Calculated properties

Formula & Symmetry & Functional & Remark & Result \\
\hline
NiO4Se & Cmcm & derived from the RPA on the spins' coupling (on r2SCAN+U's orbitals) & - & EFM − E_AFM for the lowest antiparallel configuration (RPA) 8 meV per magnetic atom \\
CrCuO3SSr2 & P4/nmm & r²SCAN & - & largest local moment 2.23 μB; Js 0.00 T; E(lowest non-FM order) − E(FM) -11 meV per magnetic atom \\
Ba2FN & R-3m & r2SCAN+rVV10 & - & net spin moment 0.0 Bohr magnetons per atom \\
CsMnSe3Sm & Cmcm & r2SCAN+rVV10 & 4f moments left out & largest local moment 4.14 μB; Js 0.00 T; E(lowest non-FM order) − E(FM) -63 meV per magnetic atom \\